DFT results

| formula | space group | system | theory | work function [eV] |
|---|---|---|---|---|
| Sc3In2Se6 | C2/m | (010) surface, 11.5 Å film | r2SCAN+SOC | 5.06 |